We ran transition-state theory on RPBE//r2SCAN+rVV10 on the ligand transfer F* + TiCl4 → Cl* + TiFCl3, which hands Cl to a top Hf atom (originally bonded to 6 F) on amorphous HfF4 (simulation cell with a 1.39 nm² cross-section parallel to the surface) (remark: r2SCAN+rVV10 missed its lab check on barriers; a higher saddle may lie on the way; a lower path may exist; one site of one small amorphous model; the products lie above the transition state) and found that its base-10 logarithm of the forward rate per unoccupied site in s⁻¹, from the gas at 1 Torr, 250 °C is -4.6 and its base-10 logarithm of the forward rate per unoccupied site in s⁻¹, from the gas at 1 Torr, 350 °C is -3.9.
We ran CCSD(T)//ωB97X-D3(BJ) on gas-phase negative ion formation via e⁻ + WHCl5 → WCl5⁻ + H (remark: not checked against measurements) and found that its thermochemical threshold at 0 K is -2.10 eV.
When a surface Ir atom (bonded to 9 Ir, and to 2 C of the adsorbate; 0.2 Å above the adsorbate-free surface's top heavy atom) beside intact adsorbed (1,3-cyclohexadiene)(methylcyclopentadienyl)iridium on bare Ir(111) (coverage 0.98 per nm²) is calculated with r2SCAN on r2SCAN+rVV10 geometries (remark: partly dissociated, with a bond stretched by over 18%), the net Bader charge of the iridium atom in the ground state is 0.06 e and the Ir Bader charge (core-hole state, incl. hole charge) is -0.10 e.
We ran rev-vdW-DF2//r2SCAN+rVV10 on the reaction AsH2C(CH3)3(g) + Cl* → AsHC(CH3)3* + HCl(g) (exchange with a surface group; the molecule's H atom bonds to the surface group's Cl atom, and the rest of the molecule stays on the surface) at a surface In atom at the trench's edge on otherwise clean InAs(001)-β2(2×4) surface (with an H-terminated As neighbour, 2.96 nm² supercell) (remark: not checked against measurements) and found that its E_ads before reaction (negative = bound) is -0.84 eV, its reaction energy from separated reactants to separated products is 0.78 eV, its energy of the adsorbed products relative to the separated reactants, before desorption is 0.28 eV and its product desorption energy is 0.50 eV.